wurtzite AlN alloyed with Ca and Ti at 12.5% and 12.5% of the cation sites, respectively, zero stress, one Al₃₆Ca₆Ti₆N₄₈ special quasirandom structure (SQS), single-domain by r2SCAN+rVV10 (remark: not checked against measurements) → piezoelectric constant e33 1.68 C/m², piezoelectric constant e31 -0.53 C/m², piezoelectric constant e15 -0.29 C/m², piezoelectric constant e31,f of a clamped film -1.27 C/m²
La–Ce co-doped polar o-phase HfO₂ (Pca2_1) with La on 6.25% and Ce on 3.12% of cation sites, compensated by vacancies on 1.56% of O sites, no applied stress, random alloy modelled by one Hf₂₉La₂CeO₆₃ SQS, single-domain, axis convention: 1 the longest axis, 3 parallel to P on the fluorite-referenced branch by HSE06 hybrid DFT (remark: not checked against measurements) → piezoelectric constant e33 -1.41 C/m², piezoelectric constant e31 -1.77 C/m², piezoelectric constant e32 -1.37 C/m², piezoelectric constant e15 -0.34 C/m², piezoelectric constant e24 0.50 C/m²
Hf₀.₂₅Zr₀.₇₅O₂:Y (Pca2₁, 12.5% cation-site substitution, 3.12% of O sites vacant for charge balance), no applied stress, random alloy modelled by one Zr₂₁Hf₇Y₄O₆₂ SQS, single-domain, axis convention: 1 the longest axis, 3 parallel to P on the fluorite-referenced branch by GGA-PBEsol (remark: not checked against measurements; a more distorted form of the stress-free polar phase is lower) → piezoelectric constant e33 -0.83 C/m², piezoelectric constant e31 0.12 C/m², piezoelectric constant e32 -0.95 C/m², piezoelectric constant e15 0.20 C/m², piezoelectric constant e24 0.79 C/m²
wurtzite GaN with Li on 8.33% of the cation sites and Ta on 8.33% of the cation sites, stress-free, one quasi-random Ga40Li4Ta4N48 cell, single domain by HSE06 hybrid DFT (remark: not checked against measurements) → piezoelectric constant e33 0.77 C/m², piezoelectric constant e31 -0.41 C/m², piezoelectric constant e15 -0.21 C/m², piezoelectric constant e31,f of a clamped film -0.65 C/m²
wurtzite GaN alloyed with Zn and Ta at 16.7% and 8.33% of the cation sites, respectively, zero stress, one Ga₃₆Zn₈Ta₄N₄₈ special quasirandom structure (SQS), single-domain by r2SCAN meta-GGA (remark: not checked against measurements) → piezoelectric constant e33 0.82 C/m², piezoelectric constant e31 -0.33 C/m², piezoelectric constant e15 -0.22 C/m², piezoelectric constant e31,f of a clamped film -0.58 C/m²
Hf₀.₅Zr₀.₅O₂:La (Pca2₁, 6.25% cation-site substitution, 1.56% of O sites vacant for charge balance), (111)-oriented film, ε = +2% (biaxial), one Hf₁₅Zr₁₅La₂O₆₃ special quasirandom structure, monodomain, x1 along the long cell axis, x3 along P referenced to fluorite by DFT-LDA (remark: not checked against measurements) → piezoelectric constant e33 -1.49 C/m², piezoelectric constant e31 -1.85 C/m², piezoelectric constant e32 -1.90 C/m², piezoelectric constant e15 -0.23 C/m², piezoelectric constant e24 0.76 C/m²
wurtzite GaN alloyed with Mg and Nb at 4.17% and 2.08% of the cation sites, respectively, zero stress, one Ga₄₅Mg₂NbN₄₈ special quasirandom structure (SQS), single-domain by r2SCAN meta-GGA (remark: not checked against measurements) → piezoelectric constant e33 0.79 C/m², piezoelectric constant e31 -0.40 C/m², piezoelectric constant e15 -0.27 C/m², piezoelectric constant e31,f of a clamped film -0.61 C/m²
ZrO₂:Al (Pca2₁, 6.25% cation-site substitution, 1.56% of O sites vacant for charge balance), (001)-oriented film, ε = +1% (biaxial), one Zr₃₀Al₂O₆₃ special quasirandom structure, monodomain, x1 along the long cell axis, x3 along P referenced to fluorite by r2SCAN+rVV10 (remark: not checked against measurements) → piezoelectric constant e33 -1.41 C/m², piezoelectric constant e31 -1.40 C/m², piezoelectric constant e32 -1.79 C/m², piezoelectric constant e15 -0.20 C/m², piezoelectric constant e24 1.03 C/m²
wurtzite GaN alloyed with Mg and Ta at 8.33% and 4.17% of the cation sites, respectively, zero stress, one Ga₄₂Mg₄Ta₂N₄₈ special quasirandom structure (SQS), single-domain by GGA-PBEsol (remark: not checked against measurements) → piezoelectric constant e33 0.90 C/m², piezoelectric constant e31 -0.42 C/m², piezoelectric constant e15 -0.28 C/m², piezoelectric constant e31,f of a clamped film -0.68 C/m²
polar orthorhombic (Pca21) HfO₂ with Si on 6.25% of the cation sites, (111)-oriented film, ε = -2% (biaxial), one Hf₃₀Si₂O₆₄ special quasirandom structure, monodomain, x1 along the long cell axis, x3 along P referenced to fluorite by GGA-PBEsol (remark: not checked against measurements) → piezoelectric constant e33 -2.13 C/m², piezoelectric constant e31 -2.08 C/m², piezoelectric constant e32 -1.89 C/m², piezoelectric constant e15 -0.41 C/m², piezoelectric constant e24 0.94 C/m²
wurtzite GaN alloyed with Zn and Si at 16.7% and 16.7% of the cation sites, respectively, (0001) thin film under -2% biaxial strain, one quasirandom Ga₃₂Zn₈Si₈N₄₈ supercell, monodomain state by r2SCAN+rVV10 (remark: not checked against measurements) → piezoelectric constant e33 0.52 C/m², piezoelectric constant e31 -0.63 C/m², piezoelectric constant e15 -0.41 C/m², piezoelectric constant e31,f of a clamped film -0.76 C/m²
polar orthorhombic (Pca21) Hf₀.₅Zr₀.₅O₂ with Ge on 3.12% of the cation sites, no applied stress, random alloy modelled by one Zr₁₆Hf₁₅GeO₆₄ SQS, single-domain, axis convention: 1 the longest axis, 3 parallel to P on the fluorite-referenced branch by r2SCAN meta-GGA (remark: not checked against measurements) → piezoelectric constant e33 -1.47 C/m², piezoelectric constant e31 -2.17 C/m², piezoelectric constant e32 -1.70 C/m², piezoelectric constant e15 -0.38 C/m², piezoelectric constant e24 0.75 C/m²